Calculated properties

1. HfO₂(1̄11) (monoclinic, hydroxylated, 2.3 terminal OH nm⁻² + 2.3 bridging OH nm⁻²), surface O atom (bonded to 2 Hf, and to W of the adsorbate; 0.6 Å below the adsorbate-free surface's top heavy atom) beside intact adsorbed WCl6, at a coverage of 0.76/nm²: PBEsol ΔSCF on r2SCAN+rVV10 geometries (remark: its lab check passed, but had no case like this; at best metastable, as a reacted form is lower; a bond of the surface opens) O 1s binding energy (referenced to the vacuum level of the adsorbate-free surface, calibrated to one measured line) 536.55 eV, E_B(O 1s) − E_B(substrate O 1s) 1.21 eV